DFT results

Crystal; System; Method; Remark; Potential energy with respect to the substrate at rest and the projectile at infinite separation [eV]
Si(100)-(2×1), with one OH and one H on each dimer, and every OH on the same side of the row, after 3.4 exchanges per nm² of OH for Cl; one impact of a neutral 25 eV Ar atom, normal incidence aimed 1.39 Å from Cl and 1.74 Å from Si, these being 1.9 Å above and 0.1 Å below the top respectively, slab at 0 K, at F_max on the projectile; r2SCAN; "not checked against measurements; one trajectory, not a mean"; 6.32